First-principles data

compound, space group, method, calculated band gap [eV]
Ba2LaO6Ta, R-3, HSE03, 4.9